TASK run on O vacancy with added H and F near the a-HfO₂/a-InGa₃Zn₂O₈ interface, 0.7 Å into the a-InGa₃Zn₂O₈ from interface 1 (remark: one site in one model; a metastable level in HSE06; the passivant doesn't stay bonded at the defect; the same calculation in HSE06 missed its lab check) finished: +1/0 trap level above the valence band edge of amorphous InGa₃Zn₂O₈ = 1.61 eV
TASK run on O vacancy in the vicinity of the a-InGa₃Zn₂O₈/a-Al₂O₃ interface, z = 5.2 Å into a-Al₂O₃ (z = 0 at interface 1), bonding neighbors: 4 Al (remark: one site in one model; one charge is only metastable; a lower structure may be missing; the same calculation in HSE06 missed its lab check) finished: +2/+1 trap level above the valence band edge of amorphous InGa₃Zn₂O₈ = 2.95 eV, +2/0 trap level above the valence band edge of amorphous InGa₃Zn₂O₈ = 3.05 eV